First-principles data

compound, space group, system, method, remark, result, expt.
Sb, P4/mmm, -, MS1, -, reflectivity R(λ = 589 nm) 95.19 %; k at 589 nm 5.776; real part of the complex refractive index at 193 nm 1.147; k at 193 nm 2.616, "Sb (rhombohedral, R-3m): refractive index 3.04 (at 589 nm)"
tetragonal UCo2Ge2, I4/mmm, -, DFT-HSE06, -, net spin moment 1.1 μ_B/atom, -
rhombohedral Na2MgHgF6, R3, "R3 configuration, 77% heteroatomic pairs", PET-MAD-S 1.6 (machine-learned potential), -, elastic Debye temperature θD 302.2 K, -
tetragonal Y4FeZn3, P4/mmm, -, DFT-PBEsol, -, bulk modulus B 66 GPa, -
Rb2PbTe2, Ibam, +1.5% biaxial strain in the (001) plane, DFT-HSE06, doubtful, CBM effective mass 0.95 m₀, -
W2Pb2S5Se3, P3m1, -, EV93, -, density of states N(E) averaged over approximately EF ± 0.4 eV 0.417 states/eV per atom, -
SrAgAl, P-62m, -, r²SCAN+SOC, -, computed band gap 0.0 eV, -
monoclinic V2SnPt2S10, Cm, -, rVV10, -, average volume per atom 20 Å³/atom, -
LaPt4Ag, F-43m, -, DFT-PBEsol, -, Poisson's ratio νH in the Hill approximation 0.327; isotropic aggregate VP 4.185 km s⁻¹; transverse sound velocity vt of the polycrystalline aggregate 2.121 km s⁻¹; elastic Debye temperature θD 269.6 K, -
trigonal Lu3IrCo2, P-3m1, in the Sc3IrCo2 lattice, GAM, -, density of states N(E) averaged over approximately EF ± 0.4 eV 0.414 states/eV per atom; spin polarisation of the electronic states near the Fermi level 7.50 %; max. atomic spin moment ms 0.442 Bohr magnetons, -
monoclinic ordered TiSi1.25Ge0.75, Cm, in the Zr4Si5Ge3 lattice, DFT-r2SCAN, -, density of states N(E) averaged over approximately EF ± 0.4 eV 0.402 states/eV per atom, -
orthorhombic Na2SeO4, Cmcm, uniaxial strain ∥ [010]: -0.75%, DFT (LDA), -, hole conductivity effective mass (directional harmonic mean) 3.008 m₀, -